DFT results

Q: What does DFT-r2SCAN give for a (112̄0)-oriented surface of Ga₅N₂As₂Sb (space group R3m) (5.6 Å film)?
A: The ionization potential is 5.1 eV.

Task: estimate the DFT-PBEsol result for the (100) surface of Ga2BAs2Sb (space group Imm2) (9.7 Å film).
Answer: ionization potential 5.1 eV

Q: What does HSEsol give for a sheet of NbTeSeI2 (space group C2/m) (2 layers)?
A: The ionization potential is 5.4 eV.

Task: estimate the DFT-HSE06 result for a nanosheet of Pt₂HfS₃Se₃ (remark: doubtful).
Answer: ionization potential 6.2 eV

Q: What does HSE12 give for a (001)-oriented surface of perovskite ScYO₃ (10.8 Å film)?
A: The ionization potential is 6.8 eV.

Task: estimate the HSE03 result for a (010)-oriented surface of CaKBrI₂ (space group P2₁/m) (9.1 Å film).
Answer: ionization potential 6.6 eV

Q: What does HISS give for a (112̄0)-oriented surface of Cs₃Cl₂Br (space group P3̄m1) (12.4 Å film)?
A: The ionization potential is 6.5 eV.

Q: What does HLE17 give for a nanosheet of CrClBr₂ (space group C2/m) (1 layer)?
A: The ionization potential is 8.7 eV.

Q: What does DFT (LDA) give for a nanosheet of Bi₅SbS₄Te₅ (space group Cm) (1 layer)?
A: The ionization potential is 5.9 eV.

Q: What does r2SCAN+D3(BJ) give for a (110)-oriented surface of TiGeO₄ (space group C2/m) (10.5 Å film)?
A: The ionization potential is 7.8 eV.

Task: estimate the DFT (LDA) result for a nanosheet of Zr₂Hf₃S₄Se₆ (space group Cm) (1 layer).
Answer: ionization potential 5.9 eV

Task: estimate the r2SCAN+D3(BJ)-ATM result for a (010)-oriented surface of CdCu₂SiS₃Se (space group Cm) (15.5 Å film).
Answer: ionization potential 5.7 eV